perovskite BaTiO3/BaSnO3 (001) superlattice, 2 and 2 cation planes in turn, stress-free, space group Amm2, pseudocubic axes a ≤ b, single domain at 0 K and fixed strain by GGA-PBEsol (remark: the same calculation in r2SCAN+rVV10 missed its lab check; its symmetry isn't settled) => out-of-plane dielectric constant between fields of ±1 MV/cm 32.3, induced polarization P_ind (1 MV/cm, E ⊥ layers) 2.78 μC cm⁻², stored energy density at an out-of-plane field of 1 MV/cm 1.39 J/cm³
rutile TiO2 supercell (16 formula units) with 1 Y and 1 V substituting for Ti atoms, lowest arrangement found, stress-free, space group P1, the ideal rutile cell's axes a ≤ b, single domain at 0 K and fixed strain by DFT-LDA (remark: the same calculation in r2SCAN+rVV10 missed its lab check; the rutile cell can't hold a distortion that may lower it; the cell is polar, so this may be a frozen ferroelectric's response; undoped rutile TiO2 comes out much too soft) => large-signal εr (E ∥ c, ±1 MV/cm) 222, change in c-axis polarization on applying 1 MV/cm along c with the stiffer polarity 18.62 μC cm⁻², stored energy per unit volume at 1 MV/cm applied along c in the stiffer sense 8.34 J/cm³, P(1 MV/cm) − P(0) along c in the softer sense 20.45 μC cm⁻², dielectric energy storage density at 1 MV/cm along the more polarizable of the +c and −c directions 9.02 J/cm³
BaZrO3-based perovskite alloy with 1 Ga on the Zr sublattice and 1 F on the O sublattice per 8 formula units, lowest arrangement found, stress-free, space group P1, pseudocubic axes a ≤ b ≤ c, single domain at 0 K and fixed strain by DFT-LDA (remark: not checked against measurements; functionals disagree on whether it's polar; the cell is polar, so this may be a frozen ferroelectric's response; its symmetry isn't settled) => large-signal εr (E ∥ c, ±1 MV/cm) 44.9, change in c-axis polarization on applying 1 MV/cm along c with the stiffer polarity 3.86 μC cm⁻², stored energy per unit volume at 1 MV/cm applied along c in the stiffer sense 1.91 J/cm³, P(1 MV/cm) − P(0) along c in the softer sense 3.92 μC cm⁻², dielectric energy storage density at 1 MV/cm along the more polarizable of the +c and −c directions 1.96 J/cm³